Ba3ZnTa2O9 (P-3m1); QSGW with the vertex; band gap by QSGW with the vertex: 6.27 eV; least direct gap by QSGW with the vertex: 6.49 eV
ReGe2 (C2/m), (10-1) surface; RPBE; surface energy: 1.14 J/m²